Computed values

bare Cu(111), reaction SiH3(NSi2H6) → SiH3* + NSi2H6* at a full inhibitor layer of aniline (bound by aniline → C6H6N* + ½ H2; 5.4 per nm²), less one molecule per cell,, 1.48 nm² cell, gas at 10 Pa by transition-state theory on optB88-vdW//r2SCAN+rVV10 (remark: not checked against measurements; includes a rearrangement of the surface; other bonds change too; the inhibitors move aside, over an unknown barrier; the product can fall back, so it assumes a further step that takes 1 s; with estimated vibrations) -> log10(net TOF / s⁻¹) at 150 °C, without competing reactions -21.7, log10(net TOF / s⁻¹) at 250 °C, without competing reactions -20.4, log10(net TOF / s⁻¹) at 350 °C, without competing reactions -19.6
hydroxylated monoclinic ZrO2(-111), with 4.5 bridging OH per nm², carrying the product of O-H* + Ru(dmpd)2 → O-Ru(dmpd)* + Hdmpd, reaction Ru(dmpd)* + H2 → RuH* + Hdmpd, 10 Pa gas pressure, 1.33 nm² cell by transition-state theory on ωB97M-V//r2SCAN+rVV10 (remark: not checked against measurements; a structure isn't fully relaxed; includes a rearrangement of the surface; the precursor's own reaction is doubtful; the product can fall back, so it assumes a further step that takes 1 s; with estimated vibrations) -> log10(net TOF / s⁻¹) at 150 °C, without competing reactions -12.7, log10(net TOF / s⁻¹) at 250 °C, without competing reactions -12.4, log10(net TOF / s⁻¹) at 350 °C, without competing reactions -12.2, log10(net TOF / s⁻¹) at 450 °C, without competing reactions -12.1